| Compound | Space group | Case | Method | Remark | Result |
|---|---|---|---|---|---|
| YInGa2N4 | I-4 | -3.6% equibiaxial strain in (001), other strain components zero | PET-OMat-S (machine-learned potential) | - | E_strained − E_unstrained 37.66 meV per atom; average in-plane stress (tensile positive) -12.63 GPa |
| α-zinc diphosphide | - | under biaxial strain of +3% in the (001) plane | PET-OMat-S (machine-learned potential) | - | E_strained − E_unstrained 14.18 meV per atom; average in-plane stress (tensile positive) 3.567 GPa |
| La3CuSnSe7 | P63 | -1.5% uniaxial strain parallel to [11-20] | PBEsol | - | E_strained − E_unstrained 1.310 meV per atom; applied uniaxial stress (σ > 0 for tension) -1.098 GPa |
| half-Heusler TiPdGe | - | under biaxial strain of +1.5% in the (110) plane | PBEsol | - | E_strained − E_unstrained 5.636 meV per atom; average in-plane stress (tensile positive) 3.471 GPa |
| inverse perovskite Sr3NSb | - | under biaxial strain of -2% in the (001) plane | r²SCAN | - | E_strained − E_unstrained 9.296 meV per atom; average in-plane stress (tensile positive) -2.716 GPa |
| β-tungsten silicide | - | under biaxial strain of +1% in the (10-10) plane | PBEsol | - | E_strained − E_unstrained 4.348 meV per atom; average in-plane stress (tensile positive) 5.151 GPa |
| Ag2CdGeS4 | I-42m | +2% uniaxial strain along [100], other dimensions held | PBEsol+D3(BJ) | - | E_strained − E_unstrained 2.236 meV per atom; applied uniaxial stress (σ > 0 for tension) 1.597 GPa |
| zinc blende indium monophosphide | F-43m | +1.2% [110]/[001] shear strain | PET-OMAD-S (machine-learned potential) | - | E_strained − E_unstrained 0.526 meV per atom; τ_shear 0.534 GPa |
| SiGe | P21 | -1% uniaxial strain parallel to [100] | Tersoff (force field) | - | E_strained − E_unstrained 0.528 meV per atom; applied uniaxial stress (σ > 0 for tension) -0.851 GPa |
| FrCsAt2 | P4/mmm | +1.6% equibiaxial strain in (001), other strain components zero | optB86b-vdW | - | E_strained − E_unstrained 2.282 meV per atom; average in-plane stress (tensile positive) 0.448 GPa |
| Ta5V | P4/mmm | +3% uniaxial strain along [110] | PET-OMat-S (machine-learned potential) | - | E_strained − E_unstrained 4.578 meV per atom; applied uniaxial stress (σ > 0 for tension) 2.960 GPa |
| Th3P4-type trihafnium tetranitride | - | +3% uniaxial strain parallel to [110] | PET-MAD-S 1.6 (machine-learned potential) | - | E_strained − E_unstrained 4.802 meV per atom; applied uniaxial stress (σ > 0 for tension) 4.059 GPa |
| InAl3P4 | P3m1 | +6.75% [0001]/[1-100] shear strain | PET-MAD-S 1.6 (machine-learned potential) | - | E_strained − E_unstrained 10.93 meV per atom; τ_shear 2.369 GPa |
| boron nitride | P-6m2 | -1.5% uniaxial strain parallel to [1-100] | rev-vdW-DF2 | - | E_strained − E_unstrained 5.433 meV per atom; applied uniaxial stress (σ > 0 for tension) -12.96 GPa |
| Mg2CdHgS2Se2 | Pmm2 | under biaxial strain of -1.5% in the (010) plane | r²SCAN | - | E_strained − E_unstrained 2.972 meV per atom; average in-plane stress (tensile positive) -1.221 GPa |
| calcium dioxide | C2/c | under biaxial strain of -3% in the (001) plane | r²SCAN | - | E_strained − E_unstrained 15.91 meV per atom; average in-plane stress (tensile positive) -6.718 GPa |
| SrMgAl4 | P6/mmm | +2% uniaxial strain parallel to [11-20] | PBEsol | doubtful: the k-mesh, or the interpolation on it, may be too coarse | E_strained − E_unstrained 1.439 meV per atom; applied uniaxial stress (σ > 0 for tension) 1.351 GPa |
| Cd4SnGeO8 | C2/m | +1.5% equibiaxial strain in (010), other strain components zero | r2SCAN+D3(BJ) | - | E_strained − E_unstrained 6.093 meV per atom; average in-plane stress (tensile positive) 4.787 GPa |
| rock salt strontium monoxide | - | +1% uniaxial strain parallel to [110] | rigid-ion Morse (force field) | - | E_strained − E_unstrained 0.461 meV per atom; applied uniaxial stress (σ > 0 for tension) 0.870 GPa |
| CaGaH5 | P21 | under biaxial strain of +3% in the (001) plane | BLYP+D3(BJ) | - | E_strained − E_unstrained 4.629 meV per atom; average in-plane stress (tensile positive) 2.343 GPa |
| L1₂-ordered Pt3Ag | - | under biaxial strain of +2.4% in the (001) plane | SevenNet-l3i5 (machine-learned potential) | - | E_strained − E_unstrained 7.077 meV per atom; average in-plane stress (tensile positive) 2.676 GPa |
| Ge3O4 | P21/c | ε = +1.5% along [001], all other strain components zero | rVV10 | - | E_strained − E_unstrained 1.427 meV per atom; applied uniaxial stress (σ > 0 for tension) 2.207 GPa |
| CdZnSeTe | Pmm2 | under biaxial strain of +1% in the (001) plane | Stillinger-Weber (force field) | - | E_strained − E_unstrained 1.277 meV per atom; average in-plane stress (tensile positive) 0.726 GPa |
| red copper oxide | Pn-3m | under biaxial strain of +2% in the (110) plane | PET-OMAD-S+D3(BJ) (machine-learned potential) | - | E_strained − E_unstrained -1.289 meV per atom; average in-plane stress (tensile positive) -0.419 GPa |